DFT results

formula, theory, remark, activation barrier with respect to the separately adsorbed reactants [eV]
adsorbate reaction SiCl* + H* ⟶ HCl* + Si* on the (0001) surface of cobalt, optB88-vdW//rev-vdW-DF2, "the same calculation in rev-vdW-DF2 missed its lab check; the path may rise further; only an estimate, as no saddle converged", 2.90
CH3C(N)CH2O* + O* → CH3C(N)CHO* + OH* step on the (111) surface of Cu, RPBE//rev-vdW-DF2, -, 0.72
reaction H2O* + O* → 2 OH* on Si-terminated PtSi(011) (axes b < a < c), r2SCAN+rVV10//rev-vdW-DF2, the same calculation in rev-vdW-DF2 missed its lab check; the surface itself rearranges, 0.13
CHCCHCHCHO* + O* → CHCCHCHCO* + OH* step on the (110) surface of Mo, optB88-vdW//rev-vdW-DF2, the same calculation in rev-vdW-DF2 missed its lab check, 1.47